Pd2Si (palladium silicide) (space group No. 189), vacancy-assisted Os migration, replacing palladium, with a palladium-site vacancy as its partner by RPBE on r2SCAN geometries (remark: the same calculation in r2SCAN missed its lab check) => activation energy of diffusion at a fixed vacancy concentration 1.30 eV
Rh-Al compound RhAl (space group No. 221), vacancy-assisted Li migration, replacing aluminum, with an aluminum-site vacancy as its partner by RPBE on r2SCAN geometries (remark: the same calculation in r2SCAN missed its lab check; may not be converged with the cell's size) => activation energy of diffusion at a fixed vacancy concentration 2.20 eV
IrSi (iridium silicide) (space group No. 62), vacancy-assisted Os migration, at an Ir lattice site with a paired Ir vacancy, cell axes ordered b < a < c by PBEsol on r2SCAN geometries (remark: the same calculation in r2SCAN missed its lab check; an upper bound) => activation energy of diffusion at a fixed vacancy concentration 3.06 eV